Crystal & Space group & Theory & Result \\
\hline
V2PtSnSb2 & Cmcm & r²SCAN & largest atomic magnetic moment 2.21 Bohr magnetons; volume magnetization μ$_{0M}$ 0.00 T; spin polarization ratio at the Fermi energy (absolute value) 0.00 %; energy of the lowest non-ferromagnetic order relative to the ferromagnetic state -187 meV per magnetic atom \\
Al1 B2 O6 Sc1 & R-3 & r²SCAN & net magnetization 0.00 Bohr magnetons per atom \\
B3 N8 P3 & Cc & HSE & E$_{f}$ -0.72 eV atom⁻¹ \\
CrMoF7 & C2221 & r2SCAN+U+rVV10 & net magnetization 0.00 Bohr magnetons per atom \\